{"compound": "MgCd4Se2Te3", "space_group": "R3m, rhombohedral", "method": "LDA", "formation energy [eV/atom]": -0.51}
{"compound": "Au2MgZnAs2", "space_group": "P-4m2", "method": "HSE06", "formation energy [eV/atom]": -0.16}